## NbPd₆Bi (P4/mmm, no. 123)
r²SCAN results
calculated energy band gap: 0.00 eV

## Cs₂SrAs₂O₇ (C2/c, no. 15)
HSE06 results
calculated energy band gap: 5.80 eV